Calculated properties

Formula, Space group, lab value, Theory, Bulk modulus [GPa]
Sr3Al2O6, P21/c, -, r2SCAN meta-GGA, 75
Cd5OS4, I-4m2, -, r2SCAN+rVV10, 69
Sb, I-43m, Sb (R-3m): bulk modulus 38.3 GPa (measurement temperature between 1 and 300 K), r2SCAN+rVV10, 9
Mg2Cd2Te3Se, Cmm2, -, r2SCAN+rVV10, 43